First-principles data

With transition-state theory on HSE06-D3(BJ)//r2SCAN+rVV10, we obtain for the reaction O-H* + Y(MeCp)3 → O-Y(MeCp)2* + MeCpH (Y(MeCp)3 = tris(methylcyclopentadienyl)yttrium) at a full inhibitor layer of aniline (bound by aniline + OH* → C6H6N* + H2O; 4.2 per nm²), less one molecule per cell, on a-HfO2 slab with 6.7 surface OH per nm² (at a gas pressure of 10 Pa, in a 1.19 nm² simulation cell) (remark: not checked against measurements; a surface atom is drawn up, over an unknown barrier; an unconfirmed saddle; one patch of a glass that a learned potential made; with estimated vibrations) a decadic logarithm of the rate coefficient in s⁻¹ for reaction out of the adsorbed state at 250 °C of -12.9. Calculations on MoCl5 adsorbed on a full inhibitor layer of aniline (bound by aniline → C6H6N* + ½ H2; 4.0 per nm²), less one molecule per cell, on (2×2)-O/Ru(0001) with 1/4 ML of O at hcp sites (lateral cell area: 1.76 nm²) with transition-state theory on optB88-vdW//r2SCAN+rVV10 (remark: not checked against measurements; with estimated vibrations) yield an Ea(molecular desorption, 400 °C) in the Arrhenius rate law of 3.00 eV, a log10 of the first-order rate constant for molecular desorption in s⁻¹ at 250 °C of -10.1, a log10 of the first-order rate constant for molecular desorption in s⁻¹ at 400 °C of -3.7 and a log10 of the first-order rate constant for molecular desorption in s⁻¹ at 550 °C of 0.4. With rev-vdW-DF2//r2SCAN+rVV10, we obtain for the reaction Hf(NMe2)4 → C8H23HfN4* + H* (by C-H scission; Hf(NMe2)4 = tetrakis(dimethylamido)hafnium) at a full inhibitor layer of phenylphosphonic acid (bound by PhPO3H2 → PC6H6O3* + ½ H2; 2.0 per nm²), less one molecule per cell, on bare W(110) (1.48 nm² cell) (remark: not checked against measurements) a transition-state level, with the zero of energy at the separated reactants of -1.69 eV, an activation barrier from the adsorbed state of 0.29 eV, a change in transition-state energy due to the inhibitor (inhibited − uninhibited, most favorable site on each) of 1.35 eV and a ΔEr for forming the adsorbed products from the non-interacting reactants of -2.29 eV. With r2SCAN+rVV10, we obtain for tricarbonyl(1,3-cyclohexadiene)ruthenium adsorbed on a full inhibitor layer of 3-hexyne (bound by hexyne → C6H9* + ½ H2; 2.8 per nm²) on clean TiN(100) surface (lateral cell area: 1.78 nm²) a nearest-neighbour distance from the molecule's O to surface Ti of 2.51 Å, a precursor Ru height relative to the top of the undisturbed layer (highest heavy atom) of 0.5 Å and a total Bader charge of the adsorbed molecule of -0.05 e. Calculations on the reaction MoCl5 → MoCl4* + Cl* at a full inhibitor layer of acetylacetone (enol) (bound by Hacac + OH* → C5H7O2* + H2O; 2.5 per nm²), less one molecule per cell, on disordered RuO2 layer on Ru(0001), with 3.8 OH per nm² (a model of ruthenium's native oxide) (1.57 nm² cell, gas at 10 Pa) with transition-state theory on optB88-vdW//r2SCAN+rVV10 (remark: not checked against measurements; its electronic state is in doubt; one patch of a glass that a learned potential made; with estimated vibrations) yield a kB T² d ln k/dT for the reaction from the adsorbed state at 400 °C of 0.81 eV, a decadic logarithm of the rate coefficient in s⁻¹ for reaction out of the adsorbed state at 400 °C of 7.1 and a log10 of the forward rate per site in s⁻¹ at 400 °C, ignoring the reverse reaction of 4.1. With transition-state theory on optB88-vdW//r2SCAN+rVV10, we obtain for the reaction N-H* + Mo(PhEt)2 → N-Mo(PhEt)(PhEt·H)* (Mo(PhEt)2 = bis(ethylbenzene)molybdenum) on amorphous Si2N2O with surface coverages of 1.7 nm⁻² for NH2, 3.4 nm⁻² for OH and 3.4 nm⁻² for NH (at a gas pressure of 10 Pa, in a 1.18 nm² simulation cell) (remark: r2SCAN+rVV10 missed its lab check on sticking probabilities; a lower path may exist; crowded by its periodic images; its edge-sharing tetrahedra may be unusually reactive; one patch of a glass that a learned potential made; the product can fall back, so it assumes a further step that takes 1 s; the slab has a lower form; with estimated vibrations) a log10 of the net rate per site in s⁻¹ at 150 °C, ignoring competing reactions of -20.9, a log10 of the net rate per site in s⁻¹ at 250 °C, ignoring competing reactions of -19.8, a log10 of the net rate per site in s⁻¹ at 350 °C, ignoring competing reactions of -19.0 and a log10 of the net rate per site in s⁻¹ at 450 °C, ignoring competing reactions of -18.4. Calculations on the reaction Ru(dmbd)(CO)3 → Ru(dmbd)(CO)2* + CO (Ru(dmbd)(CO)3 = tricarbonyl(2,3-dimethylbutadiene)ruthenium) on H-terminated 4H-SiC(0001) (one H per surface Si atom) (at a gas pressure of 10 Pa, in a 0.98 nm² simulation cell) with transition-state theory on optB88-vdW//r2SCAN+rVV10 (remark: r2SCAN+rVV10 missed its lab check on sticking probabilities; on the hexagonally stacked one of this polytype's two terraces) yield a log10 of the net rate per site in s⁻¹ at 150 °C, ignoring competing reactions of -12.9, a log10 of the net rate per site in s⁻¹ at 250 °C, ignoring competing reactions of -10.4, a log10 of the net rate per site in s⁻¹ at 350 °C, ignoring competing reactions of -8.7 and a log10 of the net rate per site in s⁻¹ at 450 °C, ignoring competing reactions of -7.5. Calculations on the reaction MoO2(acac)* + H2 → MoHO2* + Hacac on amorphous MoO3 with 4.1 OH per nm² (a model of molybdenum's native oxide), carrying the product of O-H* + MoO2(acac)2 → O-MoO2(acac)* + Hacac (lateral cell area: 1.46 nm²) with rev-vdW-DF2//r2SCAN+rVV10 (remark: not checked against measurements; one patch of a glass that a learned potential made; the precursor's own reaction is doubtful) yield a ΔE, separated reactants → separated products of 1.99 eV. With transition-state theory on rev-vdW-DF2//r2SCAN+rVV10 (no better than guessing on published processes), we obtain for the initial uptake of tetrakis(dimethylamido)molybdenum with no inhibitor on clean Mo(110) surface versus an a-HfO2 surface with 6.7 OH groups per nm² (P_prec = 10 Pa) (remark: this method missed its lab check on sticking probabilities; first steps on ideal surfaces, not a film's selectivity; one patch of a glass that a learned potential made; this approach missed its lab check on selectivity; uptake on Mo(110) may be too high) a log10 uptake rate on Mo(110) minus log10 uptake rate on HfO2 at 150 °C of 1.0, a log10 uptake rate on Mo(110) minus log10 uptake rate on HfO2 at 250 °C of 2.8 and a log10 uptake rate on Mo(110) minus log10 uptake rate on HfO2 at 350 °C of 3.9. With transition-state theory on ωB97M-V//r2SCAN+rVV10, we obtain for the reaction Ru(EtCp)2 → Ru(EtCp)* + EtCp* (Ru(EtCp)2 = bis(ethylcyclopentadienyl)ruthenium) on hydroxylated (0001) face of hexagonal La2O3 at an areal OH density of 10.0 nm⁻² (at a gas pressure of 10 Pa, in a 1.20 nm² simulation cell) (remark: r2SCAN+rVV10 missed its lab check on sticking probabilities; crowded by its periodic images; the product can fall back, so it assumes a further step that takes 1 s; the saddle covers only part of the step; the slab has a lower form; the surface has many forms, and lower ones may exist; with estimated vibrations) a log10 of the net rate per site in s⁻¹ at 150 °C, ignoring competing reactions of -33.6, a log10 of the net rate per site in s⁻¹ at 250 °C, ignoring competing reactions of -30.0, a log10 of the net rate per site in s⁻¹ at 350 °C, ignoring competing reactions of -27.5 and a log10 of the net rate per site in s⁻¹ at 450 °C, ignoring competing reactions of -25.7. With optB88-vdW//r2SCAN+rVV10, we obtain for the reaction CCTBA → Co2(CO)5(C6H10)* + CO (CCTBA = dicobalt hexacarbonyl tert-butylacetylene) on methylated a-SiO2 (SiOCH model) with 2.8 Si-CH3 and 1.4 OH per nm² (lateral cell area: 1.45 nm²) (remark: not checked against measurements; one patch of a glass that a learned potential made; the slab may have a lower form) a ΔE, separated reactants → separated products of 0.61 eV. With r2SCAN+rVV10, we obtain for the reaction [C6H5FN]* + MoCl5 → Cl* + [C6H5FN]MoCl4 at a full inhibitor layer of FC6H4NH2 (bound by FC6H4NH2 + OH* → C6H5NF* + H2O; 3.6 per nm²) on a-Al2O3 slab with 7.2 surface OH per nm² (lateral cell area: 1.11 nm²) (remark: not checked against measurements; from a constrained structure, not a true saddle; one patch of a glass that a learned potential made; the adsorbed precursor is ionized, so this holds only at about one per cell; the constraint may raise the top; the slab has a lower form) an activation barrier from the adsorbed state of 1.63 eV. With r2SCAN+rVV10, we obtain for the reaction Hf(NMe2)4 → Hf(NMe2)3* + NMe2* (Hf(NMe2)4 = tetrakis(dimethylamido)hafnium) at a full inhibitor layer of butanethiol (bound by BuSH → C4H9S* + ½ H2; 6.5 per nm²) on clean NiAl(110) surface (lateral cell area: 0.92 nm²) (remark: not checked against measurements; a product has no bond to the surface, and might desorb; a surface atom is drawn up, over an unknown barrier; includes a rearrangement of the surface) a ΔEr for forming the adsorbed products from the non-interacting reactants of 1.40 eV. Calculations on the reaction Hf(NMe2)4 → C8H23HfN4* + H* (by C-H scission; Hf(NMe2)4 = tetrakis(dimethylamido)hafnium) at a full inhibitor layer of butanethiol (bound by BuSH → C4H9S* + ½ H2; 7.0 per nm²), less one molecule per cell, on bare rhodium(111) (lateral cell area: 0.99 nm²) with optB88-vdW//r2SCAN+rVV10 (remark: not checked against measurements; a surface atom is drawn up, over an unknown barrier; from a constrained structure, not a true saddle; its electronic state is in doubt; r2SCAN+rVV10's magnetism here may be an artefact; the reference layer relaxed to a lower form) yield a transition-state level, with the zero of energy at the separated reactants of 3.33 eV, an activation barrier from the adsorbed state of 4.22 eV and a change in transition-state energy due to the inhibitor (inhibited − uninhibited, most favorable site on each) of 6.13 eV. Calculations on RuO4 adsorbed on a full inhibitor layer of octylphosphonic acid (bound by OctPO3H2 → PC8H18O3* + ½ H2; 5.4 per nm²), less one molecule per cell, on bare copper(111) (at a gas pressure of 10 Pa, in a 1.48 nm² simulation cell) with transition-state theory on r2SCAN+rVV10 (remark: not checked against measurements; it binds more strongly between the inhibitors; the reference layer relaxed to a lower form; with estimated vibrations) yield a lg θeq for molecular adsorption at 250 °C, with no reactions considered of -6.3. With HSE06-D3(BJ)//r2SCAN+rVV10, we obtain for the reaction Mo(CO)6 → Mo(CO)5* + CO on Si-OH/Ge-H-terminated Si0.5Ge0.5(100), every dimer having OH on its Si and H on its Ge, on alternate sides of the row (lateral cell area: 1.22 nm²) (remark: not checked against measurements; one random arrangement of the alloy) a ΔEr for forming the adsorbed products from the non-interacting reactants of 0.04 eV, a ΔE, separated reactants → separated products of 0.29 eV and a gaseous product desorption energy of 0.26 eV. Calculations on the reaction [C6H6N]* + Ru(tmm)(CO)3 → [C6H6N]Ru(tmm)(CO)2* + CO (Ru(tmm)(CO)3 = tricarbonyl(trimethylenemethane)ruthenium) at a full inhibitor layer of aniline (bound by aniline + OH* → C6H6N* + H2O; 3.6 per nm²), less one molecule per cell, on OH-covered wurtzite CoO(0001) (5.7 bridging OH/nm²) as a model for the native oxide on Co (lateral cell area: 1.40 nm²) with r2SCAN+rVV10 (remark: not checked against measurements; other bonds change too) yield a ΔEr for forming the adsorbed products from the non-interacting reactants of 1.49 eV and a ΔE, separated reactants → separated products of 1.57 eV. Calculations on tetrakis(dimethylamido)hafnium adsorbed on a full inhibitor layer of 3-hexyne (bound by hexyne → C6H9* + ½ H2; 3.2 per nm²) on uncovered cubic TaN(100) in a distorted form (lateral cell area: 1.54 nm²) with r2SCAN+rVV10 (remark: not checked against measurements; its electronic state is in doubt; the ideal slab's distortion is peculiar to this cell) yield a molecular adsorption energy (negative if bound) of -0.81 eV. Calculations on HfCl4 adsorbed on a full inhibitor layer of (dimethylamino)trimethylsilane (bound by SiMe3(NMe2) + H* → SiC3H9* + C2H7N; 3.4 per nm²), less one molecule per cell, on 2×1 reconstruction of Si(100) with one OH and one H coadsorbed on each dimer and OH at the same end of every dimer in a row (at a gas pressure of 10 Pa, in a 1.18 nm² simulation cell) with transition-state theory on r2SCAN+rVV10 (remark: not checked against measurements; with estimated vibrations) yield a lg θeq for molecular adsorption at 250 °C, with no reactions considered of -4.6. Calculations on the reaction Mo(cht)(CO)3 → C10H7MoO3* + H* (by C-H scission; Mo(cht)(CO)3 = tricarbonyl(cycloheptatriene)molybdenum) on amorphous WO3 slab with a surface OH density of 4.1 per nm², modeling the native oxide on tungsten (lateral cell area: 1.46 nm²) with r2SCAN+rVV10 (remark: not checked against measurements; one patch of a glass that a learned potential made) yield a ΔEr for forming the adsorbed products from the non-interacting reactants of 0.32 eV. With transition-state theory on rev-vdW-DF2//r2SCAN+rVV10, we obtain for the reaction PH2(tBu) → PH2* + tBu* (PH2(tBu) = (tert-butyl)phosphine) on Ge(100)-(2×1), with one H on each dimer atom (1.28 nm² cell, gas at 10 Pa) (remark: this method missed its lab check on sticking probabilities; a higher saddle may lie on the way; a lower path may exist; with estimated vibrations) a log10 of the net rate per site in s⁻¹ at 150 °C, ignoring competing reactions of -34.3, a log10 of the net rate per site in s⁻¹ at 250 °C, ignoring competing reactions of -27.8, a log10 of the net rate per site in s⁻¹ at 350 °C, ignoring competing reactions of -23.4 and a log10 of the net rate per site in s⁻¹ at 450 °C, ignoring competing reactions of -20.6. Calculations on H2 adsorbed on AlN(0001), with NH2 on three in four of the top Al atoms and NH3 on the rest, carrying the product of Mo(MeCp)(CO)2(NO) → Mo(MeCp)(CO)(NO)* + CO (1.00 nm² cell) with transition-state theory on ωB97M-V//r2SCAN+rVV10 (remark: not checked against measurements; the polar slab has an unscreened field) yield an Ea(molecular desorption, 250 °C) in the Arrhenius rate law of 0.03 eV, a log10 of the first-order rate constant for molecular desorption in s⁻¹ at 150 °C of 12.1, a log10 of the first-order rate constant for molecular desorption in s⁻¹ at 250 °C of 12.1, a log10 of the first-order rate constant for molecular desorption in s⁻¹ at 350 °C of 12.2 and a log10 of the first-order rate constant for molecular desorption in s⁻¹ at 450 °C of 12.2. With transition-state theory on rev-vdW-DF2//r2SCAN+rVV10, we obtain for the reaction O-H* + HfCl4 → O-HfCl3* + HCl on GaN(0001) with every outermost Ga atom capped, 75% by OH and 25% by H2O (at a gas pressure of 10 Pa, in a 1.05 nm² simulation cell) (remark: this method missed its lab check on sticking probabilities; a lower path may exist; other bonds change too; the polar slab has an unscreened field; the slab has a lower form) a log10 of the rate constant of the reverse reaction in s⁻¹ at 250 °C of 6.9 and a base-10 logarithm of the reactive sticking coefficient, 250 °C of 0.0. With transition-state theory on optB88-vdW//r2SCAN+rVV10, we obtain for the reaction CoCp(CO)2 → Co(C5H5)(CO)* + CO* (CoCp(CO)2 = dicarbonyl(cyclopentadienyl)cobalt) at a full inhibitor layer of acetylacetone (enol) (bound by Hacac → C5H7O2* + ½ H2; 2.7 per nm²) on bare cobalt(0001) (at a gas pressure of 10 Pa, in a 1.47 nm² simulation cell) (remark: not checked against measurements; from a constrained structure, not a true saddle; the inhibitors move aside, over an unknown barrier; the top may be a constrained point on the way into the layer; with estimated vibrations) a kB T² d ln k/dT for the reaction from the adsorbed state at 250 °C of 1.37 eV, a decadic logarithm of the rate coefficient in s⁻¹ for reaction out of the adsorbed state at 250 °C of -1.6, a log10 of the rate constant of the reverse reaction in s⁻¹ at 250 °C of -10.2 and a base-10 logarithm of the reactive sticking coefficient, 250 °C of -13.6.